Calculated properties

Ti4CrZn3 [P4/mmm]
functional: r²SCAN
volume: 15.2 Å³ per atom

Ge2 Ru2 Sr1 [Fddd]
functional: r²SCAN
Drude plasma frequency: 1.30 eV
RMS Fermi velocity: 2.50 ×10⁵ m/s
ρ_0λ product: 83.3 ×10⁻¹⁶ Ω m²
minimum unscreened plasma frequency: 1.02 eV
maximum plasma frequency: 1.73 eV
best-axis ρλ: 52.2 ×10⁻¹⁶ Ω m²

monoclinic double perovskite Sr2ScNbO6
functional: r²SCAN
hull distance: 0.0 meV/atom
atomisation energy per atom: 6.53 eV per atom
crystallographic density D_x: 5.19 g/cc

Al2 Hf1 Ni1 [Cmcm]
functional: r²SCAN
shear modulus of elasticity: 83.1 GPa
Young's modulus: 209 GPa
lateral contraction ratio ν: 0.26
crystallographic density D_x: 7.89 g/cc
modulus of hydrostatic compression: 145 GPa
elastic anisotropy index Aᵁ: 0.97

Al1 Bi2 Fe1 O6 [R3]
functional: r2SCAN+U
electric field gradient V_zz at Fe: 2.45 ×10²¹ V/m²
asymmetry parameter of the electric field gradient at Fe: 0.01
electric field gradient V_zz at Al: 0.60 ×10²¹ V/m²
asymmetry parameter of the electric field gradient at Al: 0.00
magnitude of the Al quadrupole coupling constant: 2.12 MHz
highest NQR transition frequency for Al: 0.635 MHz

Cu1 F6 Sc1 Tl1 [C2]
functional: r²SCAN
m(Cu): 0.77 Bohr magnetons

Ag3 La3 Zn1 [C2/m]
functional: r²SCAN
Drude plasma frequency: 2.33 eV
RMS Fermi velocity: 2.51 ×10⁵ m/s
ρ_0λ product: 24.8 ×10⁻¹⁶ Ω m²
minimum unscreened plasma frequency: 2.01 eV
maximum plasma frequency: 2.75 eV
best-axis ρλ: 19.2 ×10⁻¹⁶ Ω m²

Hf1 K2 Np1 O6 [Fm-3m]
functional: r²SCAN
magnetic moment per atom: 0.00 μ_B/atom

Al3 Co2 Zn1 [P4/mmm]
functional: r²SCAN
remark: metallic, and in good metals electrons carry most of the heat
Pugh's ratio B/G: 1.69
longitudinal sound velocity: 6.56 km s⁻¹
v_t: 3.78 km s⁻¹
v_m: 4.19 km s⁻¹
Debye characteristic temperature: 538 K
theoretical minimum κ_L: 1.5 W m-1 K-1

Cs2 F5 O1 Tc1 [I4mm]
functional: r2SCAN shifted to the HSE06 gap
calculated blueshift of the absorption onset from the bandgap: 0.13 eV
photon energy at which the direct absorption coefficient reaches 10 μm⁻¹: 5.59 eV
direct absorption coefficient at 589 nm: 0.00 per μm
ideal solar cell efficiency η (thickness L = 0.5 μm, direct absorption): 4.2 %

Ba3 O1 Si1 [Pm-3m]
functional: r2SCAN+rVV10
average net Bader charge per Ba atom: 1.22 e
average net Bader charge per Si atom: -2.17 e
average net Bader charge per O atom: -1.49 e

Ba1 Rh2 Si2 [Fddd]
functional: r²SCAN
formation energy per atom: -0.90 eV per atom